SnGe4Se2Te3 (space group R3m), (11-20) surface, 8.3 Å film by MS-PBEl (remark: doubtful: it includes the strain energy of another functional's geometry) → surface energy 0.18 J/m^2